Computed values

an O vacancy near the interface of orthorhombic Hf0.5Zr0.5O2(100) on amorphous Al2O3, 2.1 Å into the orthorhombic Hf0.5Zr0.5O2 from interface 1, total charge +1, reaction: H in the O vacancy → the vacancy + H on a nearby anion | HISS (remark: one path at one site in one model; the end is hardly a minimum; not checked against measurements) | backward barrier 0.03 eV | ΔE = E_final − E_initial 3.08 eV
GaN with dual cation substitution by Ca (8.33%) and Zr (8.33%) in the layered-hexagonal (h-BN-type) phase, layers held planar, clamped to the wurtzite phase's (0001) plane at -2% biaxial strain, one quasi-random Ga40Ca4Zr4N48 cell | LDA (remark: not checked against measurements) | cell length a 3.174 Å | lattice constant c 5.412 Å
TaN(001)/a-Al₂O₃/TaN(001) stack, Al atom (bonded to 6 O at 1.85 to 2.18 Å; 3.8 Å into the amorphous Al2O3 from the electrode's outer plane) in a stack | r2SCAN ΔSCF (remark: atoms' shifts narrowly missed their lab check; one small model of the interface; the stack has a lower, rebuilt form; the shift's zero is unsure by a few tenths of an eV; the frozen core made Al's shifts 12% off in test molecules) | Al 2p peak shift toward higher binding energy from the average position in a-Al₂O₃ at 3 to 5.5 Å from the metal surface -0.21 eV
monoclinic ZrO₂, substitutional niobium impurity at the zirconium site complexed with a substitutional carbon impurity at the oxygen site, charge +3, on the O site with 3 Zr at 2.05 to 2.16 Å, atom: C with 2 O at 1.49 to 1.50 Å, 1 Nb at 2.03 Å and 2 Zr at 2.41 to 2.81 Å, part of the defect | r²SCAN | net Bader charge on C in the ground state 0.15 e
initially bare monoclinic HfO2(-111), then modified (O replaced by S: 5.3 per nm²), recoil ejection of HfS from the surface, kick along the outward normal to the group HfS as a whole with ligands that it shared with its neighbours, which has 3 Hf-O, 2 Hf-S and 1 S-Hf bonds to the surface and whose Hf lies 1.44 Å below the highest atom, 1.31 nm² cell at 0 K, one trajectory after a recoil of 19.02 eV, the departing fragment being the kicked atoms with any ligands that hung on them, less any that have broken away | r2SCAN molecular dynamics (remark: may be off, as the trajectory didn't conserve energy well) | backward pull on the departing fragment at 111.06 fs 3.71 eV/Å | backward pull on the departing fragment at 135.06 fs 3.90 eV/Å | backward pull on the departing fragment at 168.06 fs 3.39 eV/Å | backward pull on the departing fragment at 216.06 fs 0.27 eV/Å | backward pull on the departing fragment at 274.77 fs 0.90 eV/Å | backward pull on the departing fragment at 334.42 fs 1.34 eV/Å
cleavage by H₃PO₄ in water of the Si-O bond linking Si(CH₂Cl)(CH₃)₂ and OSiH₃ in a cluster model of a silylated oxide or low-k film, 3 further explicit waters, etchant at 1 mol/L, direct path with no adduct | ωB97M-V/SMD//B3LYP-D4 (remark: this method missed its lab check) | activation free energy at 25 °C (largest rise from the reactants or any earlier minimum) 103.0 kJ/mol | per-bond log10 TST rate (rate in s⁻¹) for 1 M etchant at T = 25 °C -5.2 | log10 of the bimolecular Eyring rate constant per bond (L mol⁻¹ s⁻¹, 25 °C, dilute limit) -5.2
α-phase Al₂O₃(0001) surface after hydroxylation, with an areal density of bridging OH of 15.3 nm⁻², reaction O-H* + Co(iPr-amd)2 → O-Co(iPr-amd)* + HiPr-amd (first ligand exchange; iPr-amd = N,N'-diisopropylacetamidinato), 1.37 nm² cell | transition-state theory on HSE06-D3(BJ)//r2SCAN+rVV10 (remark: r2SCAN+rVV10 missed its lab check on barriers; crowded by its periodic images; the products lie above the transition state) | base-10 logarithm of the rate constant (s⁻¹) at 100 °C, with the adsorbed state as the initial state 6.8 | base-10 logarithm of the rate constant (s⁻¹) at 200 °C, with the adsorbed state as the initial state 8.1 | base-10 logarithm of the rate constant (s⁻¹) at 300 °C, with the adsorbed state as the initial state 8.9 | base-10 logarithm of the rate constant (s⁻¹) at 400 °C, with the adsorbed state as the initial state 9.5
amorphous 1:2:1 indium-gallium-zinc oxide, O atom (bonded to 3 Ga at 1.84 to 1.98 Å), defect-free, quenched sample 5 | HSE06 on r2SCAN geometries (remark: such values missed their lab check; a learned potential made the glass) | C_Q(¹⁷O) 5.88 MHz
HfO2 on Ge(001), O atom (bonded to 3 Hf at 2.06 to 2.26 Å; 4.0 Å from the defect's centre; 3.0 Å into the amorphous HfO2 from the interface) at a Ge dangling bond (backed by three Ge) with added Cl (charge 0; 0.2 Å into the amorphous HfO2 from the interface) in a stack | HSE06 (remark: one small model of the interface; includes a wider rearrangement of the stack) | IAO atomic charge of oxygen in the electronic ground state -0.82 e
SiMe3(NHSiMe3) adsorbed on GaN(0001), with NH2 on three in four of the top Ga atoms and NH3 on the rest, coverage 0.95 per nm², intact | r2SCAN+rVV10 (remark: the slab has an unscreened polarization field) | net Bader charge of the adsorbate -0.03 e | adsorption-induced vacuum level shift 0.20 eV
reaction CuH* → Cu* + H* on Al/Cu-terminated θ-CuAl2(101) | optB88-vdW//rev-vdW-DF2 (remark: this method puts whole depositions too far uphill) | reaction energy for separately adsorbed reactants and products -0.15 eV
Nb monomer on Pt(111) | transition-state theory on r2SCAN+rVV10 (remark: this method missed its lab check on barriers; the program warned about an electronic state) | hopping rate per path in the easiest direction at 25 °C 1.3e+08 s⁻¹ | hopping rate per path in the easiest direction at 100 °C 1e+09 s⁻¹ | hopping rate per path in the easiest direction at 250 °C 1.1e+10 s⁻¹ | hopping rate per path in the easiest direction at 400 °C 4.2e+10 s⁻¹
amorphous Ga-Zn oxide (Ga:Zn = 2:1), Ga atom (bonded to 4 O; to 5 O without the defect; 2.14 Å from the defect) at an O vacancy (charge +2; the missing O was bonded to 2 Ga and 2 Zn; nearest metals Ga at 2.1 Å, Ga at 2.3 Å, Zn at 2.4 Å, Zn at 2.7 Å and Ga at 3.6 Å) | HSE06 on r2SCAN geometries (remark: such values missed their lab check; a learned potential made the glass) | NQCC C_Q for Ga-71 -14.3 MHz
[Cd(C₂O₄)₂(H₂O)₂]²⁻ anion in water, distorted octahedral, singlet, ligand bound by 4 carboxyl O; ligand, in any protonation state: oxalate | ωB97M-V/SMD//B3LYP-D4 with no outer waters | Cd IAO atomic charge 1.58 e | mean intrinsic atomic orbital charge per oxalate ligand -1.84 e | average IAO charge per water ligand 0.05 e | IAO partial charge of the most positively charged hydrogen atom 0.427 e
a-InGaO (In:Ga = 1:2), O atom (bonded to 1 In and 2 Ga; 3.25 Å from the defect) at an O vacancy holding one H (charge +1; as H on metal; the missing O was bonded to 3 In and 1 Ga; nearest metals Ga at 1.9 Å, In at 2.1 Å, In at 2.3 Å, In at 2.7 Å and In at 3.6 Å) | r²SCAN (remark: not checked against measurements; a learned potential made the glass; without the cell's charged background, about 0.2 eV higher per unit of positive charge; with the core hole its sign may differ) | initial-state O 1s core-level shift (CLS) from the mean O binding energy in the defect-free film -0.07 eV | initial-state contribution to the O 1s binding energy shift, referenced to the same atom with no defect present 0.10 eV
SiO₂/4H-SiC (polar faces), C atom (bonded to 3 Si at 1.77 to 1.79 Å; 2.4 Å from the defect's centre; 1.0 Å into the 4H-SiC from the interface at the Si face (0001) of 4H-SiC) at a Si vacancy with added 2 H (charge -2; 3.4 Å into the 4H-SiC from the interface at the Si face (0001) of 4H-SiC) in a stack | r2SCAN ΔSCF on HSE06 geometries (remark: atoms' shifts narrowly missed their lab check; one small model of the interface) | EB(C 1s) − ⟨EB⟩(C 1s inside defect-free 4H-SiC) -2.42 eV
bare β-Ga2O3(010), ordered monolayer of the sulfonic acid C18H38O3S (R-SO3H → RSO3* + H*, R = octadecyl, H* on a surface anion), 4.37 molecules per nm², 3 per cell | rev-vdW-DF2 (remark: this kind of calculation missed its lab check; such tilts were far too large) | average angle between the molecular tails and the surface normal 37 deg
amorphous Ga-Zn oxide (Ga:Zn = 5:1), O atom (bonded to 3 Ga; 3.10 Å from the defect) at interstitial H (charge +1; as a hydroxyl; nearest metals Ga at 2.5 Å, Ga at 2.6 Å, Ga at 3.1 Å, Ga at 3.4 Å and Ga at 3.5 Å) | r²SCAN (remark: not checked against measurements; a learned potential made the glass; without the cell's charged background, about 0.2 eV higher per unit of positive charge; with the core hole its sign may differ) | initial-state O 1s core-level shift (CLS) from the mean O binding energy in the defect-free film 0.34 eV | initial-state contribution to the O 1s binding energy shift, referenced to the same atom with no defect present 0.10 eV
CH₃CHCH₂ adsorbed on silicon-terminated CoSi₂(111) after deposition of 16.1 at./nm² of silicon, 1.12 nm² cell | RPBE//rev-vdW-DF2 (remark: the same calculation in rev-vdW-DF2 missed its lab check on clean surfaces) | surface binding energy of the adsorbate, Eb (negative if bound) -0.49 eV | adsorption energy penalty vs. the clean surface (positive = weaker binding) -0.69 eV
non-crystalline InGaZnO₄, reaction Ga-O + HBr → Ga-Br + H-O of one molecule with one Ga-O bond, at one 1.91 Å bond picked for a low product, with the attacked Ga bonded to 5 O, and the leaving O to 3 Ga at angles of 125° and 131° to the bond, in the product | r2SCAN+rVV10 (remark: a learned potential made the glass; other bonds change too; the molecule falls apart with no barrier) | separation between the Ga under attack and the departing O 3.27 Å | d(Ga–Br) between the attacked atom and the Br from the molecule 2.75 Å | separation of the migrating hydrogen from the molecule-derived bromine 3.37 Å | distance between the leaving O and the transferred H 0.99 Å
gas-phase transition state leading from Co(CO)₃ and CH₄ to the oxidative-addition product CoH(CH₃)(CO)₃, doublet path | ωB97X-D3(BJ) | C-H distance (breaking bond) 1.76 Å | MBO of the breaking C–H bond 0.26 | distance between the Co and C atoms of the bond being made 2.02 Å | Mayer bond order of the developing cobalt–carbon bond 0.77 | distance between the Co and H atoms of the bond being made 1.46 Å | Mayer bond order of the developing cobalt–hydrogen bond 0.65
Al4Sb3As (P-43m), interstitial Si, an ordered alloy | r2SCAN+rVV10 with HSE06 band edges (remark: a lower state may be missing; such peaks were too low in GaN) | vertical emission energy for radiative hole capture by the 0 state 0.56 eV
surface step SiHN(C(CH₃)(NCH(CH₃)₂))(CH(CH₃)₂)* → H* + SiN(C(CH₃)(NCH(CH₃)₂))(CH(CH₃)₂)* on Ni/Si-terminated NiSi (010) (cell setting b < a < c) | harmonic transition-state theory on RPBE//rev-vdW-DF2 (remark: may include a sideways shift of the top layer, which this method favours) | log10 kf(200 °C) in s⁻¹ 4.0 | log10 kf(300 °C) in s⁻¹ 5.6 | log10 kf(400 °C) in s⁻¹ 6.8
reaction of Ga(CH₃)₂(OH) with H₂O to form Ga(CH₃)(OH)₂ and CH₄ in the gas phase | CCSD(T)//ωB97X-D3(BJ) (remark: the same calculation in ωB97M-V missed its lab check on activation energies; its basis overbinds saddles with such heavy atoms, so the barrier is probably too low) | activation enthalpy at 298 K relative to the separated reactants on the singlet surface 57.2 kJ/mol